Simulation summary

## In3GaTe4, sheet
DFT (PBEsol) results
mean distance to the nearest neighbour: 2.717 Å
height between the outermost atoms: 5.544 Å
lattice constant a: 4.215 Å
lattice constant b: 7.310 Å
mean distance from the Te site to its 3 nearest neighbours: 2.795 Å

## CsMgBr3 (cesium magnesium tribromide) (P63/mmc)
DFT (PBE) results
calculated smallest direct gap: 4.036 eV

## Sr2IrVO6 (I4/m)
optB88-vdW results
remark: doubtful: the gap is so narrow that the bands may be inverted
hole mass (harmonic mean over directions): 1.792 m_e

## ordered In0.25Ga0.75Te (P3m1)
DFT-LDA results
volume: 30.0 Å³/atom

## HfMo2N3 (P63/mmc), biaxially strained by +2% in the (11-20) plane
r2SCAN meta-GGA results
volume: 10.8 Å³/atom

## Fe4GeSi3 (R3), +3% biaxial strain in the (0001) plane, other dimensions held
PET-OMat-S (machine-learned potential) results
energy relative to the unstrained cell: 27.14 meV/atom
mean in-plane stress, positive in tension: 11.71 GPa

## ZrBr4 (zirconium tetrabromide) (P2/c), using the ZrCl4 cell parameters
r2SCAN+D3(BJ) results
calculated smallest direct gap: 2.753 eV

## ordered Ge0.5Si0.5O2 (Cmmm)
DFT (PBEsol) results
bulk modulus: 262 GPa

## Na3In2CoO6 (C2/m)
LAK results
calculated smallest direct gap: 2.606 eV

## Cd2MgTe3 (I-4m2)
DFT (PBEsol) results
electron effective mass: 0.10 m_e

## HfNbN2 (P-6m2)
r2SCAN meta-GGA results
density of states within about 0.4 eV of the Fermi level: 0.352 states/eV per atom

## KLaSn2O6 (Amm2), under biaxial strain of +2% in the (010) plane, other dimensions fixed
DFT (PBE) results
electron effective mass: 0.17 m_e

## InAlO3 (R3m), biaxially strained by -2% in the (11-20) plane
DFT (PBEsol) results
energy relative to the unstrained cell: 8.666 meV/atom
mean in-plane stress, positive in tension: -6.053 GPa

## BeNi (Pm-3m), under biaxial strain of +1.6% in the (001) plane, other dimensions fixed
DFT (PBEsol) results
remark: without LO-TO splitting
highest zone-center phonon: 478 cm-1

## CaAl2Si2-type BaCd2As2, using the BaCd2P2 cell parameters
DFT (PBE) results
mean distance to the nearest neighbour: 2.810 Å
mean distance from the As site to its 4 nearest neighbours: 2.733 Å

## Ga3Al3As5Sb (P3m1)
GFN1-xTB (tight binding) results
bulk modulus: 61 GPa

## K2PtC2 (P-3m1)
DFT (PBE) results
electron effective mass: 0.26 m_e

## ordered Si0.5Ge0.5 (P63mc), biaxially strained by -1.5% in the (0001) plane
GFN1-xTB (tight binding) results
calculated band gap: 0.00 eV
measured: Si0.5Ge0.5 (alloy, amorphous): optical gap = 1.43 eV (film, hydrogenated a-Si,Ge:H, about 50 at.% Ge, magnetron sputtered, Tauc plot)

## ordered Mg0.5Zn0.5Se (R3m)
MACE-MPA-0 (machine-learned potential) results
bulk modulus: 51 GPa

## Hg2Mn3VO8 (P-1)
PBE+U results
volume: 13.0 Å³/atom

## Al3Cu (Pm-3m)
DFT (PBE) results
density: 3.972 g/cm³
mean distance to the nearest neighbour: 2.775 Å
lattice constant a: 3.924 Å
mean distance from the Al site to its 12 nearest neighbours: 2.775 Å

## HfTiO4 (Pc), -0.5% uniaxial strain along [100]
MACE-MPA-0+D3(BJ) (machine-learned potential) results
energy relative to the unstrained cell: 0.233 meV/atom
uniaxial stress, positive in tension: -1.373 GPa

## RuAg (P-6m2)
DFT (PBE) results
magnetic moment: 0.50 μB/atom

## ordered Sn0.25Ge0.75Br2 (P-6m2), under biaxial strain of -4.5% in the (0001) plane, other dimensions fixed
HSE06@PBE results
calculated smallest direct gap: 2.541 eV

## CaZn5O6 (P3m1)
r2SCAN meta-GGA results
formation energy: -1.81 eV/atom

## ordered Cd0.5Hg0.5Te (P3m1)
mBJ results
calculated smallest direct gap: 0.610 eV

## C2SiN4 (Cc)
DFT (PBE) results
remark: doubtful
hole mass (harmonic mean over directions): 1.129 m_e

## SiMoN2 (R-3m)
DFT (PBE) results
remark: doubtful: it includes the strain energy of another functional's geometry
formation energy: -0.30 eV/atom

## Al3GaAs4 (P-43m), -2.25% biaxial strain in the (111) plane, other dimensions held
DFT (PBEsol) results
remark: doubtful
static dielectric constant: 12.0

## ordered InP0.5As0.5 (P-4m2)
SevenNet-0 (machine-learned potential) results
bulk modulus: 50 GPa

## GeMoO5 (Pmn21)
DFT-LDA results
density of states within about 0.4 eV of the Fermi level: 0.157 states/eV per atom

## In2TeSe, sheet, -2% uniaxial strain in its plane, at right angles to a shortest lattice vector
SevenNet-l3i5 (machine-learned potential) results
lowest optical phonon at the zone centre (negative if imaginary): 26.61 cm⁻¹